high-temperature hexagonal BaAl2O4, +1.8% shear strain between [1-100] and [0001]
functional: DD-PBE0
calculated band gap: 7.29 eV
expt.: unstrained BaAl2O4 (P63): band gap = 5.8 eV (approximate)

Ag2HgI4 [No. 121]
functional: r²SCAN
heat of formation: -0.47 eV atom⁻¹

Si2Ge3C [No. 44]
functional: LDA
heat of formation: 0.32 eV atom⁻¹

YGaTe3 [No. 36]
functional: optB88-vdW
heat of formation: -0.90 eV atom⁻¹

D022 NbAl3 [I4/mmm], -0.8% biaxial strain in the (110) plane
functional: optB88-vdW
average DOS within approximately ±0.2 eV of the Fermi level: 0.160 states/eV per atom
mean magnitude of the group velocity on the Fermi surface: 2.840 10⁵ m/s
total energy per atom referenced to zero strain: 1.995 meV per atom
half-trace of the in-plane stress tensor (compression negative): -2.539 GPa

Al2BP2As [P3m1], +0.5% biaxial strain in the (0001) plane
functional: mBJ
calculated minimum direct energy gap: 1.836 eV

Ca2FeCo3Si2P2 [C2], -1.2% biaxial strain in the (001) plane
functional: PET-MAD-S 1.6 (machine-learned potential)
lowest zone-center optical phonon frequency (negative if imaginary): 167.4 cm-1

ordered Sc0.5In0.25Al0.25N [No. 166]
functional: LDA
directionally averaged hole effective mass (harmonic mean): 0.625 m_0

TaPt [Cmcm], -1.5% biaxial strain in the (010) plane
functional: PBEsol
calculated band gap: 0.00 eV
expt.: unstrained TaPt (phase not stated): band gap = 0 eV (a metal, no gap)

Cd3HgZnSTe4 [Cm]
functional: MACE-MPA-0 (machine-learned potential)
atomic volume: 33.1 A^3/atom

ZrRhP [No. 216]
functional: PBEsol
remark: without LO-TO splitting
highest optical phonon frequency at Γ: 259 cm-1

ordered MoGe0.5Si1.5 [No. 5]
functional: SG4
average DOS within approximately ±0.2 eV of the Fermi level: 0.250 states/eV per atom

NbVW [No. 74]
functional: PBEsol+DMFT
calculated band gap: 0.00 eV

ordered Mg0.25Hg0.75S0.5Se0.5 [No. 166]
functional: r2SCAN+SOC
average DOS within approximately ±0.2 eV of the Fermi level: 0.389 states/eV per atom

NiPd4Bi [No. 12]
functional: LDA (VWN)
average DOS within approximately ±0.4 eV of the Fermi level: 1.020 states/eV per atom

CdPt5As [No. 123]
functional: r2SCAN+D3(BJ)-ATM
heat of formation: -0.31 eV atom⁻¹

KRbAuBr3F [No. 6]
functional: SevenNet-l3i5 (machine-learned potential)
atomic volume: 32.6 A^3/atom

ordered ZnGeP1.5Sb0.5 [No. 5], -1.2% uniaxial strain along [010]
functional: DD-r2SCANH
calculated band gap: 1.38 eV

Ca6Mg2C [No. 225]
functional: r²SCAN
heat of formation: -0.03 eV atom⁻¹

Zr3S5Se [No. 146]
functional: r2SCAN+rVV10
calculated band gap: 1.07 eV

MgGeP2 [No. 122], +2% biaxial strain in the (100) plane
functional: PBEsol
total energy per atom referenced to zero strain: 4.936 meV per atom
half-trace of the in-plane stress tensor (compression negative): 1.768 GPa

ordered Sn0.375Ge0.25Si0.375 [No. 156], at 0.5 GPa
functional: HISS
atomic volume: 25.3 A^3/atom

L12 Pt3Sn, +1% biaxial strain in the (001) plane
functional: PET-OMat-S (machine-learned potential)
total energy per atom referenced to zero strain: 1.873 meV per atom
half-trace of the in-plane stress tensor (compression negative): 1.756 GPa

Ga2AlP2Bi [No. 119], on the lattice of Ga2AlP2Sb
functional: GW (G₀W₀@r2SCAN)
calculated band gap: 0.80 eV